DFT results

Crystal; Space group; System; Theory; Remark; Result
diamond cubic Si; Fd-3m; interstitial Os, charge -1, spin 1/2, about D2d symmetry, nucleus: Si with 4 Si at 2.35 to 2.36 Å, 4.48 Å from the atom with the most spin, mean of 4 alike; PBEsol on HSE06 geometries; -; N↑ − N↓ in the atom's Voronoi cell 0.004 electrons
β-Si3N4; P63/m; interstitial N, charge 0, spin 1/2, about Cs symmetry, nucleus: Si with 4 N at 1.72 to 1.74 Å, 4.25 Å from the atom with the most spin, mean of 2 alike; PBEsol on HSE06 geometries; -; N↑ − N↓ in the atom's Voronoi cell 0.003 electrons
IGZO; No. 10; complex formed by a Hf-on-In substitution and the O self-interstitial (Hf_In–Oᵢ), Ga and Zn ordered in rows, charge 0, spin 1/2, on the In site with 6 O at a mean 2.19 Å, about Cs symmetry, nucleus: Hf with 7 O at 2.08 to 2.19 Å, part of the defect, 2.08 Å from the atom with the most spin; DFT-HSE06; this charge is never the stable one; "N↑ − N↓ in the atom's Voronoi cell -0.019 electrons; s-projected spin magnetization within the atom's PAW sphere -0.001 electrons; PAW-sphere p spin population of the atom -0.001 electrons; atomic d spin population ρd (PAW sphere) -0.018 electrons"
zinc-blende gallium arsenide; No. 216; arsenic–gallium divacancy (Vac_As–Vac_Ga), charge +1, spin 1/2, about Cs symmetry, nucleus: As with 4 Ga at 2.45 to 2.47 Å, 4.06 Å from the atom with the most spin; r2SCAN on HSE06 geometries; sensitive to the k-mesh; N↑ − N↓ in the atom's Voronoi cell 0.042 electrons